DFT results

GGA-PBEsol run on a single Mo adatom on one layer of pseudomorphic Ru on Ir(111) (remark: the same calculation in r2SCAN+rVV10 missed its lab check on metal adatoms; the added element's arrangement is assumed) finished: adsorption energy from the free atom (negative if bound) = -6.631 eV
r2SCAN + a Boltzmann size-effect model run on BPd2 in Pnnm, (111) top surface, current in that plane and perpendicular to [10-1], single crystal with fully diffuse surfaces (remark: not checked against measurements; its bulk resistivity comes from a calculation that missed its lab check) finished: square-wire resistivity at 295 K (5 nm wide) = 28.2 μΩ cm, square-wire resistivity at 295 K (10 nm wide) = 19.3 μΩ cm, square-wire resistivity at 295 K (20 nm wide) = 14.7 μΩ cm
r2SCAN+rVV10 run on SiBCN (amorphous, 8 at% H, model formula Si28B24N54C8H10), reaction B-C + H2 → B-H + H-C of one molecule with one B-C bond, at one 1.61 Å bond picked as typical, with the attacked B bonded to 2 N and 1 C, and the leaving C to 1 B and 3 Si at angles of 102°, 110° and 132° to the bond (remark: not checked against measurements; the glass is a bond-switching model; this glass's gap and easiest reactions may be those of defects) finished: energy of the molecule beside the bond before it reacts (relative to the free gas and the empty glass) = -0.16 eV
PBE0-D3(BJ)//ωB97X-D3(BJ) run on gaseous InMe3(thf), name: trimethyl(tetrahydrofuran)indium (remark: not checked against measurements; the ion is at best metastable) finished: anion vertical detachment energy (the anion is in loosely held pieces) = 1.13 eV
CCSD(T)//ωB97X-D3(BJ) run on dissociation of RhH(PF3) into Rh(PF3) and H in the gas phase (remark: not checked against measurements) finished: bond dissociation energy at 0 K = 2.89 eV
HSE06 on r2SCAN geometries run on a-In–Ga–Zn–O with cation ratio In:Ga:Zn = 1:1:4, Zn atom (bonded to 5 O; to 4 O without the defect; 2.68 Å from the defect) at interstitial H (charge +1; as a hydroxyl; nearest metals Zn at 2.4 Å, Ga at 2.5 Å, Zn at 2.7 Å, Zn at 2.7 Å and Zn at 2.7 Å) (remark: such values missed their lab check; a learned potential made the glass; includes a lasting rearrangement of the glass) finished: quadrupole coupling C_Q of ⁶⁷Zn = -18.0 MHz
r2SCAN+rVV10 run on XeF2 on Mo(110) precovered with 0.5 ML O in threefold hollow sites, (2×1) cell, coverage 0.89 per nm², reacted: split into Xe (unbound) and 2 × F (on Mo), 2 Xe-F bonds opened finished: net Bader charge on the adsorbate's original atoms = -1.40 e, work function change on adsorption = 0.11 eV
scalar-relativistic PBE0 run on single gas-phase pair of neutral Al and As atoms, lowest electronic state found, relative to the separate atoms (remark: not checked against measurements) finished: interaction energy (0.5 Å apart) = 861.8 eV, interaction energy (0.6 Å apart) = 500.1 eV, interaction energy (0.7 Å apart) = 288.1 eV, interaction energy (0.8 Å apart) = 170.9 eV, interaction energy (0.9 Å apart) = 106.2 eV, interaction energy (1 Å apart) = 68.75 eV
transition-state theory on r2SCAN+rVV10 run on amorphous Al2O3 with 7.2 OH per nm², reaction [C5H7O2]* + Mo(MeCp)(CO)2(NO) → [C5H7O2]Mo(MeCp)(CO)(NO)* + CO (Mo(MeCp)(CO)2(NO) = dicarbonyl(methylcyclopentadienyl)(nitrosyl)molybdenum) at a full inhibitor layer of acetylacetone (enol) (bound by Hacac + OH* → C5H7O2* + H2O; 3.6 per nm²), 1.11 nm² cell, gas at 10 Pa (remark: not checked against measurements; an unconfirmed saddle; one patch of a glass that a learned potential made; the slab has a lower form; with estimated vibrations) finished: log10 of the net rate per site in s⁻¹, ignoring competing reactions (150 °C) = -16.2, log10 of the net rate per site in s⁻¹, ignoring competing reactions (250 °C) = -13.6, log10 of the net rate per site in s⁻¹, ignoring competing reactions (350 °C) = -11.9
ωB97M-V/SMD//B3LYP-D4 run on third transition state in the aqueous cleavage of the Si-O bond of Si(OH)3-OSiH3 (a cluster model of SiO2) by HF with H3PO4, 3 further explicit waters, etchant at 1 mol/L, its parts already together, associative path; at this point: Si-O breaks finished: Si-O Wiberg bond order (bond to the leaving group) = 0.12, intrinsic atomic orbital charge on the central Si = 1.98 e, intrinsic atomic orbital charge on the leaving O = -0.90 e
HSE06 on r2SCAN geometries run on a-In–Ga–Zn–O with cation ratio In:Ga:Zn = 1:3:6, O atom (bonded to 1 Ga and 3 Zn at 1.97 to 2.05 Å), defect-free, quenched sample 4 (remark: such values missed their lab check; a learned potential made the glass) finished: quadrupole coupling C_Q of ¹⁷O = 1.54 MHz
r2SCAN+rVV10 run on wurtzite-type AlN with magnesium substituted on 16.7% and hafnium on 16.7% of the cation sites, (0001) film at +2% biaxial strain, one quasi-random Al32Mg8Hf8N48 cell (remark: not checked against measurements) finished: longitudinal sound speed along c at open circuit = 7.42 km/s
r2SCAN+rVV10 run on hydroxylated (101) face of α-cristobalite SiO2 with 4.9 OH nm⁻² present as single silanols, band of the Si-O stretch of OH bonded to Hf and Si (mixed with the motion of the slab's own bonds; one mode per cell) at the reacting site after the step O-HfCl3* + NH3 → O-HfCl2(NH2)* + HCl (earlier: HfCl4 binds at O-H and loses Cl as HCl), 1.6 nm² cell (remark: the product may have lower forms) finished: mean length of the stretching bonds = 1.672 Å, Cartesian force constant between the bond's two atoms (along the bond) = 19.2 eV/Å², share of the named motion in the band = 69 %
scalar-relativistic LDA run on single gas-phase pair of neutral C and Sb atoms, lowest electronic state found, head-on collision, by centre-of-mass energy (remark: not checked against measurements) finished: distance of closest approach (at 1000 eV) = 0.4287 Å, distance of closest approach (at 3000 eV) = 0.2726 Å
r²SCAN run on antipolar orthorhombic (Pbca) ZrO2 with Y on 12.5% of the cation sites and compensating vacancies on 3.12% of the O sites, with the dopants clustered on neighbouring sites, stress-free, Zr28Y4O62 cell (remark: not checked against measurements; the polar phase is strongly distorted) finished: energy relative to the polar Pca21 phase = -4.8 meV per formula unit
r²SCAN run on hcp-Ru symmetric tilt GB, GB plane (11-24), tilt axis [1-100] (remark: not checked against measurements) finished: work of separation = 5.03 J/m²
r²SCAN run on polar orthorhombic (Pca21) ZrO2 with Zn on 6.25% of the cation sites and compensating vacancies on 3.12% of the O sites, stress-free, one quasi-random Zr30Zn2O62 cell, single domain, axis 1 the long one and 3 along the polarization as counted from fluorite (remark: not checked against measurements) finished: piezoelectric constant e33 = -0.92 C/m², piezoelectric constant e31 = -1.29 C/m², piezoelectric constant e32 = -1.58 C/m², piezoelectric constant e15 = -0.09 C/m², piezoelectric constant e24 = 0.80 C/m²
r2SCAN+rVV10 run on rutile TiO2 with 2 Dy for Ti and 1 O vacancy in 8 formula units, lowest arrangement found, stress-free, space group Imm2, the ideal rutile cell's axes a ≤ b (remark: this method missed its lab check; undoped rutile TiO2 comes out much too soft) finished: soft-mode frequency along a = 70 cm-1, soft-mode frequency along b = 70 cm-1, soft-mode frequency along c = 113 cm-1, soft-mode share of the ionic permittivity along a = 0.12, soft-mode share of the ionic permittivity along b = 0.12, soft-mode share of the ionic permittivity along c = 0.28
r2SCAN with half a core hole run on a-In–Ga–Zn–O with cation ratio In:Ga:Zn = 2:1:2, O atom (neighbours Zn at 1.90 Å (which has 5 O), Zn at 1.92 Å (4 O), In at 2.06 Å (5 O)), defect-free, quenched sample 4, 1 eV broadening, energy scale calibrated to ZnO's measured peak (remark: not checked against measurements; a learned potential made the glass) finished: peak cross-section of the O K-edge absorption (1st of 2 peaks) = 1.38 Mb, peak cross-section of the O K-edge absorption (2nd of 2 peaks) = 0.50 Mb
r²SCAN run on wurtzite ZnO doped with Ti (2.08% of cation sites), charge-compensated by cation vacancies (2.08% of cation sites), stress-free, one quasi-random Zn46TiO48 cell, single domain (remark: the same calculation in r2SCAN+rVV10 missed its lab check) finished: piezoelectric constant d33 = 12.3 pm/V, piezoelectric constant d31 = -6.1 pm/V, piezoelectric constant d15 = -13.2 pm/V, piezoelectric constant d33,f of a clamped film (along c) = 6.03 pm/V
ωB97M-V//ωB97X-D3(BJ) run on gaseous WHF3, name: trifluorohydridotungsten (remark: a ground state's spin is unsure) finished: change in the anion's energy on relaxing from the neutral's geometry = -1.32 eV
r2SCAN+rVV10 run on clean Si0.75Ge0.25(001)-2×1, strained to the lattice of Si (−1.0%), reaction AsH3(g) → AsH2* + H* (dissociative adsorption) at the two atoms of one dimer (bare Ge and bare Ge), 2.36 nm² cell (remark: this method missed its lab check on barriers; one random arrangement of the alloy; the adsorbed state is at another site) finished: activation barrier (from the adsorbed state) = 0.85 eV
DD-PBE0 on HSE06 geometries run on 4H-silicon carbide, (As_Si–O_i) defect complex, 4H polytype, charge 0, spin 1/2, on the quasi-cubic site of Si, about C1 symmetry, nucleus: C with 4 Si at 1.89 Å, 3.51 Å from the atom with the most spin (remark: this charge is never the stable one; probably depends on the cell's size) finished: isotropic ¹³C hyperfine coupling a = 33.8 MHz, axial ¹³C hyperfine coupling b (A∥ = a + 2b) = -0.05 MHz, net spin on the atom (in its Voronoi cell) = 0.006 electrons
optB88-vdW//rev-vdW-DF2 run on reaction Ir(acac)(CO)2* → Ir(acac)(CO)* + CO* on Si-terminated IrSi(011) (axes b < a < c), acac: acetylacetonate (remark: the same calculation in rev-vdW-DF2 missed its lab check; the saddle has no imaginary mode on a rigid slab) finished: activation barrier from the adsorbed reactant = 0.34 eV, energy of the transition state relative to the gas-phase reactant = -2.31 eV
r²SCAN run on amorphous-phase InGaZnO4, O atom (bonded to 2 In and 2 Zn; 3.42 Å from the defect) at an O vacancy holding one H (charge +1; as H on metal; the missing O was bonded to 2 In and 1 Ga; nearest metals Ga at 1.9 Å, In at 2.1 Å, In at 2.7 Å, In at 3.5 Å and In at 3.6 Å) (remark: such values missed their lab check; a learned potential made the glass) finished: quadrupole coupling C_Q of ¹⁷O = -3.35 MHz, field-gradient asymmetry η = 0.28
ωB97M-V/C-PCM//B3LYP-D4 run on aqueous-phase germanium–oxygen bond cleavage by HCl in germanium modeled as the GeH2(GeH3)–OH cluster, 3 further explicit waters, etchant at 1 mol/L, its parts already together, associative path (remark: this method missed its lab check; no saddle was found, so a constrained structure stands in for it; in ωB97M-V/SMD it lies below a neighboring minimum, so is no barrier from that side) finished: Gibbs energy of the second transition state relative to the separated reactants (Ge-O breaks, 25 °C) = -4.8 kJ/mol
scalar-relativistic CCSD(T) run on single gas-phase pair of neutral Ar and Bi atoms, lowest electronic state found, relative to the separate atoms (remark: not checked against measurements; lacks spin-orbit coupling, which matters here) finished: interaction energy (2.8 Å apart) = 0.752 eV, interaction energy (3 Å apart) = 0.407 eV, interaction energy (3.25 Å apart) = 0.179 eV, interaction energy (3.5 Å apart) = 0.069 eV, interaction energy (3.75 Å apart) = 0.019 eV
r2SCAN-D4//ωB97X-D3(BJ) run on gas-phase dissociative ionization e⁻ + guan → (CH3)2NC(N)NCH(CH3)2⁺ (rearranged) + iPr + 2 e⁻, parent molecule: the neutral radical of the N,N'-diisopropyl-2-dimethylamidoguanidinato ligand (remark: not checked against measurements) finished: thermochemical threshold energy at 0 K = 7.67 eV
r2SCAN+rVV10 run on a free-standing (101) film of 3 cation layers cut from anatase (I41/amd) TiO2, bare (remark: not checked against measurements) finished: surface stress along the cell's 3.77 Å edge (positive if tensile) = 2.13 N/m, surface stress perpendicular to the cell's 3.77 Å edge (positive if tensile) = 0.39 N/m, magnitude of the shear surface stress along the cell's 3.77 Å edge = 0.01 N/m
rev-vdW-DF2 run on the reaction AlH(N(CH3)3)* → Al(N(CH3)3)* + H* on Al-terminated γ-TiAl(110) (remark: this method missed its lab check) finished: activation barrier from the adsorbed reactant = 0.20 eV
transition-state theory on r2SCAN+rVV10 run on bare TiN(100), reaction [C4H9S]* + Mo(NMe2)4 → NMe2* + [C4H9S]Mo(NMe2)3 (Mo(NMe2)4 = tetrakis(dimethylamido)molybdenum) at a full inhibitor layer of butanethiol (bound by BuSH → C4H9S* + ½ H2; 5.6 per nm²), less one molecule per cell,, 1.78 nm² cell, gas at 10 Pa (remark: not checked against measurements; from a constrained structure, not a true saddle; its electronic state is in doubt; the final products' energy is unknown; the reference layer relaxed to a lower form; with estimated vibrations) finished: log10 of the net rate per site in s⁻¹, ignoring competing reactions (150 °C) = -43.6, log10 of the net rate per site in s⁻¹, ignoring competing reactions (250 °C) = -36.6, log10 of the net rate per site in s⁻¹, ignoring competing reactions (350 °C) = -31.8
ωB97M-V/C-PCM//B3LYP-D4 run on Si–O bond cleavage in SiF3-OSi(OH)3 (a cluster model of SiO2) by F⁻ in aqueous solution, 3 further explicit waters, etchant at 1 mol/L, associative path (remark: this method missed its lab check; no saddle was found, so a constrained structure stands in for it; in ωB97M-V/SMD it lies below a neighboring minimum, so is no barrier from that side) finished: Gibbs energy of the first transition state relative to the separated reactants (Si-F forms, 25 °C) = 6.2 kJ/mol